Computed values

SrCa₂PN in P4/mmm / DFT (r2SCAN) / nearest-neighbour Ca–N distance: 2.36 Å / nearest-neighbour Sr–N distance: 2.51 Å / nearest-neighbour Sr–P distance: 3.34 Å
Rb2HgPoS in P21/m / r²SCAN+rVV10 / volume per atom: 39 Å3/atom